{"compound": "α-cristobalite SiO2(101) with 4.9 single silanols per nm²", "system": "band of the O-H stretch of weakly hydrogen-bonded OH bonded to Si (3 modes per cell) at the reacting site after the step O-H* + SiMe3Cl → O-SiMe2Cl* + CH4, 1.6 nm² cell", "method": "rev-vdW-DF2", "remark": "the product may have lower forms", "d_avg of the bonds involved in the stretching mode [Å]": 0.976}